First-principles data

| formula | space group | method | result |
|---|---|---|---|
| Be₂LiNa₃F₈ | P2₁/c | DFT (r2SCAN) | ε_inf 1.85; frequency of the lowest-lying optical mode 18 cm-1; highest zone-centre vibrational frequency including the LO shift 982 cm-1; inverse effective dielectric constant (1/ε_∞ − 1/ε_0) 0.421 |
| MnHgCs₂Cl₆ | Fm3̄m | r²SCAN+U+rVV10 | theoretical density 4.38 g/cm³; energy above the convex hull of competing phases 7 meV/atom |
| PbPo(BO3)2 | R-3 | DFT (r2SCAN) | total magnetic moment per atom 0.00 μB per atom |
| CsBeF3 | Pm-3m | DFT (r2SCAN) | theoretical density 5.18 g/cm³; energy above the convex hull of competing phases 640 meV/atom; cohesive energy per atom 4.17 eV per atom |